Computed values

Ca3PBr3 (space group #221) (-1.5% strain applied along the [001] axis) was studied in PBEsol, where its energy relative to the unstrained structure equals 2.027 meV/atom and its applied uniaxial stress (σ > 0 for tension) equals -1.518 GPa.

ZnRh2Pt (space group #139) was studied in PBEsol, where its V/N equals 13.8 A^3/atom.

In2H2O2SeS (space group #6) was studied in LDA, where its conduction-band effective mass equals 0.19 mₑ.

CuAu-ordered InGaP2 was studied in PET-OMAD-S (machine-learned potential), where its direction-averaged lattice contribution to the thermal conductivity at 300 K equals 49.55 W m⁻¹ K⁻¹, its basal-plane (⊥ c) lattice thermal conductivity at T = 300 K equals 52.83 W m⁻¹ K⁻¹, its κL along the c axis at 300 K equals 43.00 W m⁻¹ K⁻¹ and its Tr(κL)/3 at 300 K with zero isotopic mass variance equals 51.12 W m⁻¹ K⁻¹.

AgMgVSO3 (space group P1) was studied in r2SCAN, where its formation energy from the elements equals -1.88 eV per atom.

Within HSE06, FrScSe2 (space group #166) is found to have a formation energy from the elements of -1.72 eV per atom.

Within r²SCAN+rVV10, YTeBr (space group #59) (-1% equibiaxial strain in (001)) is found to have an energy relative to the unstrained structure of 2.071 meV/atom and a ⟨σ∥⟩ (tension positive) of -0.952 GPa.

PdAgZn (space group I4mm) was studied in HSE12s (remark: doubtful: it relaxed to a cell whose proportions differ from the given one's by over 8%), where its lowest zone-center optical phonon frequency (negative if imaginary) equals 113.2 cm^-1.

TaCu (space group Pmmn) was studied in PET-MAD-S 1.6 (machine-learned potential) (remark: doubtful: it relaxed to a cell whose proportions differ from the given one's by over 8%), where its formation energy from the elements equals 0.08 eV per atom.

Within PET-MAD-S 1.6 (machine-learned potential), BaPd2As2 (space group #123) is found to have a V/N of 22.2 A^3/atom.

Au4Cu (space group #139) was studied in optB88-vdW, where its average DOS within approximately ±0.2 eV of the Fermi level equals 0.293 states/eV per atom.

Al5Sn (space group #65) was studied in HSE06 (remark: without LO-TO splitting), where its highest optical phonon frequency at Γ equals 287 cm^-1.

Ba2Fe2Rh2SbAs3 (space group #5) was studied in r²SCAN+rVV10, where its calculated Eg equals 0.00 eV.

Within PBEsol, TiNi2Pb (space group #225) (with the lattice vectors of TiNi2Sn) is found to have a calculated Eg of 0.00 eV.

AsAt3 (space group R-3) (at 1.5 GPa) was studied in HSE06+D3, where its lowest zone-center optical phonon frequency (negative if imaginary) equals 34.67 cm^-1.

Ca2CuSi (space group #38) was studied in LDA+SOC (remark: doubtful: it includes the strain energy of another functional's geometry), where its formation energy from the elements equals -0.35 eV per atom.

Mg3CdSe4 (space group P-43m) was studied in HSE06, where its calculated Eg equals 3.03 eV.

MgY2Au (space group #123) was studied in r2SCAN, where its bulk resistivity × MFP, basal plane equals 12.30 10⁻¹⁶ Ω m² and its c-axis resistivity–mean free path product equals 20.08 10⁻¹⁶ Ω m².

Cd3HgS4 (space group #65) was studied in HSE06, where its formation energy from the elements equals -0.49 eV per atom.

RbLiSnCl6 (space group #149) was studied in DD-r²SCANH, where its calculated Eg equals 6.71 eV.

Within HSE12s, TiIn3 (space group #139) is found to have a θD from the mean sound velocity of 289.2 K.

Within PBEsol, Ca3ZnO4 (space group #65) (remark: without LO-TO splitting) is found to have a highest optical phonon frequency at Γ of 513 cm^-1.

Within HSE06, Ti2InB6 (space group #166) (remark: without LO-TO splitting) is found to have a highest optical phonon frequency at Γ of 918 cm^-1.

Within LDA, SnWS4 (space group #8) is found to have an average DOS within approximately ±0.2 eV of the Fermi level of 0.332 states/eV per atom.

Within PBEsol on HSE06 bands + SOC, MgZnO2 (space group #129) (under an applied pressure of 8 GPa) is found to have a directionally averaged electron mobility at 300 K of 286.2 cm2/V·s, a mobility of electrons within the basal plane at T = 300 K of 294.5 cm2/V·s and a μe along c at 300 K of 269.6 cm2/V·s.

NaGaGeO4 (space group #82) was studied in PBEsol, where its total (electronic + ionic) dielectric constant equals 6.7.

Within SCAN, Heusler TiRu2Sn (space group Fm-3m) is found to have a V/N of 15.0 A^3/atom.

BaCuZnGa2 (space group I-4m2) (on the lattice of BaAuZnGa2) was studied in r2SCAN, where its average DOS within approximately ±0.2 eV of the Fermi level equals 0.588 states/eV per atom, its direction-averaged Drude plasma frequency equals 4.605 eV, its basal-plane Drude plasma energy ħω_p equals 4.552 eV, its c-axis unscreened plasma energy equals 4.709 eV, its direction-averaged resistivity scaling figure of merit (ρ0λ) equals 14.76 10⁻¹⁶ Ω m² and its bulk resistivity × MFP, basal plane equals 13.93 10⁻¹⁶ Ω m².

potassium hexafluoroosmate(V) (space group #148) was studied in MS0, where its formation energy from the elements equals -2.06 eV per atom.

PtPd2 (space group Cmcm) (on the lattice of PtNi2) was studied in r2SCAN (remark: without LO-TO splitting), where its highest optical phonon frequency at Γ equals 330 cm^-1.

In3Al2As5 (space group #160) was studied in HSE06, where its lowest zone-center optical phonon frequency (negative if imaginary) equals 36.36 cm^-1.

Within PET-OMat-S (machine-learned potential), In2Al3P2Sb3 (space group #160) is found to have a V/N of 28.6 A^3/atom.